NaClF2 (C2/m) by r2SCAN meta-GGA => enthalpy of formation -1.74 eV/atom
orthorhombic samarium aluminate by DFT (PBE) => bulk modulus 179 GPa [experiment: bulk modulus = 198 GPa (perovskite, isotropic aggregate)]
AlLuPt (Pnma) by DFT (PBE) => enthalpy of formation -1.15 eV/atom
BaCo2O4 (C2) by r²SCAN+U => calculated energy gap 1.39 eV
LuTh2H6 (I4/mmm) by r²SCAN+rVV10 => magnetic moment per atom 0.00 Bohr magnetons per atom
As6K4Mn7 (P-4m2) by r2SCAN meta-GGA => ρ 4.12 g/cc, signed distance to the hull of all other phases (positive above) 31 meV per atom, energy of cohesion 3.14 eV/atom
ThZr2O6 (C2/c) by r2SCAN meta-GGA => calculated energy gap 4.75 eV
LaZn (Pnma) by r2SCAN meta-GGA => magnetic moment per atom 0.00 Bohr magnetons per atom
magnesium orthotitanate (Mg2TiO4) (P4122) by G₀W₀@r²SCAN => calculated direct–fundamental quasiparticle gap difference (G₀W₀, electron–hole interaction neglected) 0.00 eV
nickel trifluoride (NiF3) (R-3) by r²SCANh => enthalpy of formation -2.05 eV/atom
Ir2S3 (Pbcn), no spin by r2SCAN meta-GGA => calculated minimum direct energy gap 1.14 eV
IPmS (Pmmn) by rev-vdW-DF2 => cell volume per atom 36.1 A^3/atom